Calculated properties

BeZnBr₄ (I222) was studied in r²SCAN+rVV10, where its cell volume per atom equals 28.2 Å^3/atom.
Mg3Sb2 (P-3m1) was studied in HSE06, where its calculated smallest valence-to-conduction band separation at the same k-point equals 1.82 eV.